Calculated properties

P4_2/nmc ZrO2(101)/I4_1/amd YVO4(100) interface by r²SCAN+rVV10 => work of separation 1.25 J/m², shortest interatomic distance across the interface 2.10 Å, interfacial dipole -0.336 eV
Im-3m W(110)/P4_2/mnm IrO2(100) interface by r²SCAN+rVV10 => work of separation 5.02 J/m², shortest interatomic distance across the interface 2.03 Å, Φ(film) − Φ(substrate) -1.18 eV